Calculated properties

CdHgS2 (Pmc21) was studied in PET-OMat-S (machine-learned potential) (remark: without LO-TO splitting), where its top optical phonon equals 275 cm⁻¹.
TiMo2Si2C5 (R3m) (+2% biaxial strain in the (0001) plane, other dimensions held) was studied in DFT (r2SCAN) (remark: without LO-TO splitting), where its top optical phonon equals 759 cm⁻¹.
Within DFT (r2SCAN), monoclinic NaAuS3 (C2/c) (remark: without LO-TO splitting) is found to have a top optical phonon of 434 cm⁻¹.
tetragonal Cd4HgTe5 (I-4m2) was studied in DFT (PBEsol) (remark: without LO-TO splitting), where its top optical phonon equals 157 cm⁻¹.